First-principles data

Crystal; Symmetry; Functional; Result
Y2Pd3Pt3Si; P1; PET-MAD-S 1.6 (machine-learned potential); compression modulus 147 GPa
FeAl3Si2; Pbcn; r2SCAN+rVV10; formation energy -0.2 eV/atom